[r2SCANh] SnCoCu4SiS7 (P1) (remark: not the ground state): computed band gap = 1.32 eV
[HSE06] GaZnAu2La (100) (I-4m2), 8.6 Å thick: computed band gap = 0.00 eV
[HISS] Al2In2BAs5 (11-20) (R3m), 8.0 Å thick: computed band gap = 1.84 eV
[HSE06] Pt3Zn2, (0001) film, about 11 Å thick ({111} on the underlying cubic axes), with Ni for the outermost Pt: computed band gap = 0.00 eV
[LDA] Sr4HgPb2 (R-3m), (10-11) surface, 9.6 Å film: computed band gap = 0.00 eV
[HSE06] YScAsTe (R3m): computed band gap = 0.00 eV
[PBEsol] La3ZnIn2 (P-3m1), (10-10) surface, 4.7 Å film: computed band gap = 0.00 eV
[PBEsol] AgGeSiP3 (Cm), (010) surface, 5.6 Å film: computed band gap = 0.00 eV